{"formula": "La3Zn8", "sg": "Immm", "xc": "r²SCAN", "partial DOS of La 5d states at E_F per eV and La atom": 1.56, "partial DOS of La 4f states at E_F per eV and La atom": 0.13, "partial DOS of Zn 3d states at E_F per eV and Zn atom": 0.012}
{"formula": "RbHgNpTe3", "sg": "Cmcm", "xc": "r²SCAN+rVV10", "occupied Np 5f band centre relative to the VBM [eV]": -0.88, "number of 5s electrons per tellurium atom in filled states": 1.8, "occupied Te 5s band centre relative to the VBM [eV]": -11.22, "number of 5p electrons per tellurium atom in filled states": 4.7, "occupied Te 5p band centre relative to the VBM [eV]": -2.48}
{"formula": "Cu2RuSc8", "sg": "No. 12", "xc": "r²SCAN", "plasma frequency [eV]": 1.24, "Fermi velocity v_F (rms) [×10⁵ m/s]": 1.77, "electrical resistivity times electron MFP [×10⁻¹⁶ Ω m²]": 62.9, "plasma frequency along the direction where it is lowest [eV]": 1.03, "largest intraband plasma frequency [eV]": 1.38, "ρ × λ (best axis) [×10⁻¹⁶ Ω m²]": 47.9}
{"formula": "TlNb(AsO4)2", "sg": "P-3m1", "xc": "r²SCAN", "density-of-states mass of conduction electrons [m₀]": 2.1, "electron effective density of states (Nc) at room temperature [cm^-3]": 7.6e+19, "energy offset of the second conduction band from the first [eV]": 0.28, "effective mass of a hole (m*_h) [m₀]": 6.2, "m_h* (DOS) [m₀]": 9.8, "effective density of states for holes at room temperature [cm^-3]": 7.7e+20}
{"formula": "Pd9TiSc2", "sg": "No. 123", "xc": "r²SCAN", "scandium electric field gradient (V_zz) [×10²¹ V/m²]": 0.19, "asymmetry parameter η of the Sc EFG tensor": 0.00, "abs(C_Q) for Sc [MHz]": 1.03, "highest ν_NQR(Sc) [MHz]": 0.222, "titanium electric field gradient (V_zz) [×10²¹ V/m²]": -0.43, "asymmetry parameter η of the Ti EFG tensor": 0.00}
{"formula": "Cd3ZnF8", "sg": "Pm-3m", "xc": "r²SCAN", "mean Bader basin volume V_Bader of Cd [Å^3]": 13.4, "mean Bader basin volume V_Bader of Zn [Å^3]": 9.2, "mean Bader basin volume V_Bader of F [Å^3]": 12.3}
{"formula": "SnLi2P2O7", "sg": "No. 2", "xc": "HSE06", "calculated direct gap E_g^dir [eV]": 5.40, "calculated band gap with SOC [eV]": 5.32, "calculated minimum direct band gap with spin-orbit coupling [eV]": 5.36}
{"formula": "C5H15Cl2NPW", "sg": "No. 2", "xc": "r²SCAN+rVV10", "spin-orbit-corrected cohesive energy E_coh [eV atom⁻¹]": 4.02}
{"formula": "Cs2KNaH4", "sg": "P2/m", "xc": "r²SCAN", "r²SCAN energy gap without spin-orbit interaction [eV]": 2.61}
{"formula": "NbNdBa2O6", "sg": "No. 225", "xc": "r²SCAN", "highest ν_NQR(O) [MHz]": 0.364}
{"formula": "HgMnSe2O8", "sg": "No. 12", "xc": "r²SCAN+U", "volume [Å3/atom]": 14.5}
{"formula": "Pu2PdN2", "sg": "No. 139", "xc": "r²SCAN", "formation enthalpy [eV atom⁻¹]": -1.27}
{"formula": "rock-salt YTe", "sg": "Fm-3m", "xc": "r²SCAN+rVV10", "wavelength of the reflectance dip [nm]": 470, "minimum reflectance of the dip [%]": 8}
{"formula": "ordered Ba0.5Sr0.5RuGe", "sg": "No. 99", "xc": "r²SCAN", "unscreened plasma energy of the conduction electrons [eV]": 1.43, "lowest plasmon frequency [eV]": 11.75, "total solar absorptance of an opaque surface [%]": 53, "daylight transmittance of a 10 nm film [%]": 37, "hyperbolic window width [eV]": 0.00, "absorptive part ε_2 of the interband dielectric function averaged from 800 to 2500 nm": 25}
{"formula": "Zn2Mg2Ca3", "sg": "No. 12", "xc": "r²SCAN", "shortest Zn–Zn bond length [Å]": 2.55, "shortest Mg–Zn distance [Å]": 2.89, "shortest Ca–Zn distance [Å]": 3.06}
{"formula": "GaZnTa4", "sg": "No. 124", "xc": "r²SCAN", "imaginary part of the dielectric constant due to interband transitions at 0.5 eV": 39, "imaginary part of the dielectric constant due to interband transitions at 0.75 eV": 30, "imaginary part of the dielectric constant due to interband transitions at 1 eV": 29, "imaginary part of the dielectric constant due to interband transitions at 1.25 eV": 26, "imaginary part of the dielectric constant due to interband transitions at 1.5 eV": 23, "imaginary part of the dielectric constant due to interband transitions at 2 eV": 22}
{"formula": "Zr4AlAs", "sg": "P4/mcc", "xc": "r²SCAN", "imaginary part of the dielectric constant due to interband transitions at 3 eV": 12, "imaginary part of the dielectric constant due to interband transitions at 5 eV": 9.2}
{"formula": "C10H14Cl2F5N3Ti", "sg": "No. 15", "xc": "r²SCAN+rVV10", "effective electron mass in the c direction [m₀]": 2.8}
{"formula": "RbLa2Ti2TaO10", "sg": "P4mm", "xc": "HSE06", "calculated direct gap E_g^dir [eV]": 3.80, "calculated band gap with SOC [eV]": 3.72, "calculated minimum direct band gap with spin-orbit coupling [eV]": 3.76}
{"formula": "InSr2SbO6", "sg": "No. 225", "xc": "r²SCAN", "average Sr Bader charge [e]": 1.65, "average In Bader charge [e]": 2.05, "average Sb Bader charge [e]": 3.12, "average O Bader charge [e]": -1.41}
{"formula": "PdCo5", "sg": "No. 12", "xc": "r²SCAN", "plasma frequency [eV]": 6.57, "Fermi velocity v_F (rms) [×10⁵ m/s]": 4.95, "electrical resistivity times electron MFP [×10⁻¹⁶ Ω m²]": 7.70, "plasma frequency along the direction where it is lowest [eV]": 6.35, "largest intraband plasma frequency [eV]": 6.78, "ρ × λ (best axis) [×10⁻¹⁶ Ω m²]": 7.21}
{"formula": "LiY(BH4)4", "sg": "P-42m", "xc": "r²SCAN+rVV10", "elastic stiffness constant C11 [GPa]": 29.1, "elastic stiffness constant C12 [GPa]": 14.4, "elastic stiffness constant C13 [GPa]": 6.5, "elastic stiffness constant C33 [GPa]": 13.2, "elastic stiffness constant C44 [GPa]": -0.2, "elastic stiffness constant C66 [GPa]": 16.5}
{"formula": "In8FeLa2", "sg": "No. 123", "xc": "r²SCAN", "number of 5d electrons per lanthanum atom in filled states": 2.5, "occupied La 5d band center relative to the Fermi level [eV]": -2.22, "number of 4f electrons per lanthanum atom in filled states": 0.1, "occupied La 4f band center relative to the Fermi level [eV]": -1.23, "number of 3d electrons per iron atom in filled states": 6.7, "occupied Fe 3d band center relative to the Fermi level [eV]": -2.62}
{"formula": "Zn4AgSc5", "sg": "No. 123", "xc": "r²SCAN", "volume [Å3/atom]": 18.8}